Calculations on arsenic on the silicon sublattice at a threading edge dislocation with b = 1/3⟨11-20⟩ in C1 Si1 (P63mc) (4H stacking, [0001] line with b = 1/3⟨11-20⟩, glide on (1-100), lowest-energy reconstruction found for the core, single defect per 10.1 Å length of dislocation) with r2SCAN (remark: not checked against measurements) yield a core-site defect level (+1/0) above bulk Ev of 0.82 eV and a core-site defect level (0/-1) above bulk Ev of 1.17 eV.
With r2SCAN, we obtain for O substituting for P at the P core of a 90° Shockley partial in In1 P1 (F-43m) (Burgers vector 1/6⟨112⟩, line along ⟨110⟩, glide plane (111), core structure: glide set, with the double-period reconstruction, one defect per 16.7 Å of line) (remark: not checked against measurements) an ε(+1/0) − E_VBM in the bulk of 0.87 eV.